With optB88-vdW//PBE0-D3(BJ), we obtain for the gas-phase reaction Al(N(CH3)2)2(CH3O) → Al(N(CH3)2)(CH3O) + N(CH3)2 (remark: not checked against measurements) a reaction enthalpy at 298 K of 352.4 kJ/mol.